Calculated properties

When tantalum–CH₃C(CH₂)(CH₃)N fragment on the Si-terminated TaSi₂(10-12) surface is calculated with RPBE//rev-vdW-DF2 (remark: the same calculation in rev-vdW-DF2 missed its lab check), the formation energy relative to Ta(s), CH₄(g), NH₃(g) and H₂(g) is 3.61 eV.

We ran LAK ΔSCF on r²SCAN geometries on a metal with a share of the trapped electrons at interstitial H (charge -1; with two electrons trapped on metals) in a-InGaO (In:Ga = 1:1) (remark: not checked against measurements; a learned potential made the glass; without the cell's charged background, about 0.2 eV higher per unit of positive charge; some sites may ionize in a larger cell; most sites include a lasting rearrangement of the glass; most sites are probably less stable than at charge +1) and found that its Ga 2p binding energy minus its mean value in the defect-free film (averaged over 6 Ga sites) is -0.68 eV, its min. ΔBE(Ga 2p) (6 Ga sites, vs. mean Ga BE of the defect-free film) is -1.29 eV and its Ga 2p chemical shift with respect to the average Ga 2p binding energy in the defect-free film, highest of 6 sites where that atom is gallium is -0.35 eV.

When Cu at the Hf position in ordered Hf₀.₅Zr₀.₅O₂ in No. 7 (polar orthorhombic phase, Hf and Zr in alternate (001) planes, charge -1, spin 1, about C1 symmetry, nucleus: O with 1 Cu at 2.01 Å, 1 Hf at 2.04 Å and 1 Zr at 2.16 Å, 2.01 Å from the atom with the most spin, mean of 2 alike) is calculated with hybrid DFT (HSE06), the ¹⁷O HFC principal value Aii (lowest in magnitude) is -13.7 MHz, the oxygen-17 hyperfine interaction tensor eigenvalue with the middle absolute value is -15.4 MHz, the oxygen-17 hyperfine interaction tensor eigenvalue farthest from zero is -54.5 MHz and the core correction A1c to the ¹⁷O Fermi-contact hyperfine coupling is 11.3 MHz.

When the gas-phase dissociative ionization e⁻ + CF3OCH3 → CF3O⁺ (much stretched) + CH3 + 2 e⁻ (parent molecule: methyl trifluoromethyl ether) is calculated with ωB97M-V//ωB97X-D3(BJ) (remark: DFT may falsely share the charge between the ion's pieces), the thermochemical threshold Eth(0 K) is 16.88 eV.

We ran HSE06 ΔSCF on r²SCAN+rVV10 geometries on a surface O atom (bonded to Si, and to Si of the adsorbate; 0.4 Å below the adsorbate-free surface's top heavy atom) beside the adsorbed product of the step O-SiMe3* + H → O-SiMe2(CH2)* + H2 (earlier: SiMe3(NMe2) binds at O-H and loses NMe2 as HNMe2) on α-cristobalite SiO₂(101) with 4.9 Q³ silanols/nm² (surface coverage 0.61 nm⁻²) (remark: its lab check passed, but had no case like this; the product may have lower forms) and found that its EB(O 1s) (adsorbate-free surface E_vac = 0, calibrated to one experimental line) is 537.44 eV and its O 1s CLS relative to the substrate component is -0.52 eV.

We ran PBEsol ΔSCF on r²SCAN+rVV10 geometries on an N atom (bonded to 2 H and C) of intact adsorbed aniline on clean NiSi(010) (Pnma setting, b the shortest axis) (surface coverage 0.89 nm⁻²) (remark: its lab check passed, but had no case like this; the thin slab distorts; the surface is metastable, as it has a lower form) and found that its EB(N 1s) (EF = 0, calibrated to one experimental line) is 399.91 eV.

We ran rev-vdW-DF2 on HCHO surface species on an MoSi₂(112) slab (tetragonal, Si-terminated) (remark: this method missed its lab check on binding energies) and found that its Gibbs free energy change on adsorption (harmonic) at 200 °C and 10 Pa is -0.46 eV, its Gibbs free energy change on adsorption (harmonic) at 300 °C and 10 Pa is -0.20 eV and its Gibbs free energy change on adsorption (harmonic) at 400 °C and 10 Pa is 0.06 eV.

We ran r²SCAN ΔSCF on r²SCAN+rVV10 geometries on a Zr atom (bonded to 2 Cl and 10 C) of gaseous dichlorobis(cyclopentadienyl)zirconium (ZrCp2Cl2) (isolated molecule) (remark: its lab check passed, but lacked some of these elements; less sure for a transition metal in a compound) and found that its ΔBE(Zr 3d5/2) vs. gas-phase ZrCl₄ (reference Zr bonded to 4 Cl) is -2.21 eV, its Zr 3d5/2 binding-energy shift excluding final-state relaxation, relative to Zr coordinated to 4 Cl in gaseous ZrCl₄ is -1.55 eV and its final-state component ΔE_final of the Zr 3d5/2 shift from Zr bonded to 4 Cl in ZrCl₄ gas is -0.66 eV.

We ran r²SCAN+rVV10//rev-vdW-DF2 on the reaction 9 Mo(s) + Al(CH3)3(g) → Mo3Al(s) + 3 Mo2C(s) + 9/2 H2(g) (remark: this method missed its lab check, putting depositions too far uphill) and found that its electronic contribution to the reaction energy is -1.05 eV, its reaction free energy at 200 °C with each gas at 1 bar is -3.31 eV, its reaction free energy at 300 °C with each gas at 1 bar is -3.60 eV and its reaction free energy at 400 °C with each gas at 1 bar is -3.91 eV.

When Cd on Si's site in diamond cubic Si in Fd-3m (charge +1, spin 3/2, about Td symmetry) is calculated with PBEsol on HSE06 geometries, the combined contribution of all cadmium atoms to the net spin magnetisation is 0.27 electrons and the combined contribution of all silicon atoms to the net spin magnetisation is 2.73 electrons.

We ran PBE0-D3(BJ)//ωB97X-D3(BJ) on SnCl₃⁺ formation from gas-phase SnCl₄ (e⁻ + SnCl₄ → SnCl₃⁺ + Cl + 2e⁻) (remark: not checked against measurements) and found that its thermochemical threshold Eth(0 K) is 12.17 eV.

When gaseous Au(N2) (name: (dinitrogen)gold) is calculated with ωB97M-V//ωB97X-D3(BJ), the E(cation, rearranged minimum) − E(cation, neutral geometry) is -0.81 eV and the ΔE for anion relaxation from the neutral equilibrium structure is -0.04 eV.

We ran DFT (PBEsol) on F at the coincidence interface of Rh(111) with Ta-terminated WC-type TaN(0001) (one solute atom per 1.00 nm², matched at 16:13 surface cells, rotated by 13.9°, TaN strained by 1.5% and 1.5%) (remark: the same calculation in r2SCAN missed its lab check; an idealized interface, with no sites tried inside the TaN; the conductor would break within itself first) and found that its Δ(2γ_int) per solute atom in the Rice-Wang model, solute on the TaN fracture surface (negative = embrittling) is -3.42 eV.

When the reaction [C6H5N]H* + TaCl5 → [C6H5N]TaCl4* + HCl at a full inhibitor layer of aniline (bound by aniline → C6H6N* + ½ H2; 2.6 per nm²) on bare Mo(110) (1.54 nm² cell, gas at 10 Pa) is calculated with transition-state theory on rev-vdW-DF2//r²SCAN+rVV10 (remark: not checked against measurements; with estimated vibrations), the log10 of the site-normalised net rate (s⁻¹) at 250 °C, parallel reactions not considered is -4.2, the log10 of the site-normalised net rate (s⁻¹) at 400 °C, parallel reactions not considered is -3.4 and the log10 of the site-normalised net rate (s⁻¹) at 550 °C, parallel reactions not considered is -2.9.

We ran r²SCAN+rVV10 on a surface O atom (bonded to 3 Al; accepting an H bond from O; 2.9 Å below the adsorbate-free surface's top heavy atom) beside intact adsorbed BCl3 on a-Al₂O₃ with OH coverage of 7.2 nm⁻² (surface coverage 0.90 nm⁻²) (remark: one small patch, and a learned potential made the glass; the surface is metastable, as it has a lower form; a bond of the surface opens) and found that its length of the shortest oxygen–aluminum bond is 1.77 Å, its longest O–Al bond length is 1.91 Å and its H···acceptor distance of the hydrogen bond accepted from O is 1.74 Å.

We ran r²SCAN with a full core hole on an O atom (neighbours Zn at 1.96 Å (which has 4 O), Zn at 2.02 Å (4 O), In at 2.09 Å (4 O), Zn at 2.10 Å (4 O); 2.3 Å from the defect) at an O vacancy (charge 0; the missing O was bonded to 2 In and 2 Zn; nearest metals Zn at 2.1 Å, In at 2.3 Å, Zn at 2.3 Å, In at 2.5 Å and Zn at 2.9 Å) in a-In–Ga–Zn–O with cation ratio In:Ga:Zn = 5:1:6 (remark: such values missed their lab check; a learned potential made the glass; it may ionize in a larger cell) and found that its O K-edge NEXAFS onset shift referenced to the same atom without the defect is -0.30 eV and its O K-edge XAS spectral centroid relative to that of the same atom in the absence of the defect is -0.01 eV.